Computed values

PtCuLa<sub>4</sub>Ba<sub>2</sub>O<sub>10</sub> [Cmmm] was studied in DFT (r2SCAN), where its bulk elastic modulus equals 124 GPa.

Interstitial H in Ga2GeI8 [C2/m] was studied in the study of a defect in DD-RSH-CAM (with r2SCAN+rVV10's lattice and size correction), where its acceptor charge transition level (CTL) of the defect above E<sub>V</sub> in DD-RSH-CAM equals 1.71 eV, its depth of the deepest CTL from the closest band edge (DD-RSH-CAM functional) equals 1.54 eV, its E<sub>C</sub> − E<sub>D</sub> of interstitial hydrogen (DD-RSH-CAM) equals 1.54 eV and its DD-RSH-CAM formation energy of H_i⁺ at the VBM referenced to H<sub>2</sub> gas equals 0.16 eV.

RuFe [Pmma] (non-spin-polarized) was studied in DFT (r2SCAN), where its ρ<sub>calc</sub> equals 11.08 g/cc, its cohesive energy per atom equals 5.12 eV per atom and its density of states at the Fermi level equals 0.945 per eV per atom.

Within a search for hops corrected in HSE06 (with a learned potential, which alone relaxed some or all structures), ludwigite-type Ni<sub>2</sub>AlO<sub>5</sub>B (remark: here with no correction for the supercell's size) is found to have an O vacancy migration barrier along the lowest-energy path (HSE06) of 1.56 eV.

Neutral Vac<sub>Se</sub> in SnCdCu<sub>2</sub>Te<sub>3</sub>Se [Cm] (Se-rich limit) was studied in DFT (r2SCAN), where its formation energy equals 1.99 eV.

MnP-type NiSi [Pnma] was studied in DFT (r2SCAN), where its elongation of the crystal's equilibrium form equals 1.08, its flatness of the equilibrium crystal habit equals 1.08, its relative area of the most exposed facet family in the Wulff construction equals 24.9 %, its mean specific surface energy of the Wulff polyhedron equals 1.85 J m-2, its formation energy at a particle size of 5 nm equals -0.303 eV per atom and its Wadell sphericity of the Wulff polyhedron equals 0.96.

NiSb<sub>7</sub>As<sub>24</sub>Te<sub>48</sub> [P1] was studied in r2SCAN+rVV10, where its site magnetic moment (max.) equals 0.74 Bohr magnetons, its magnetisation μ<sub>0M</sub> equals 0.00 T and its energy of the lowest non-ferromagnetic order relative to the ferromagnetic state equals -1 meV per magnetic atom.

Within DFT (r2SCAN), Sc<sub>3</sub>Te<sub>2</sub>S<sub>2</sub> (001) [C2/m] is found to have a surface formation energy of 0.32 J m-2.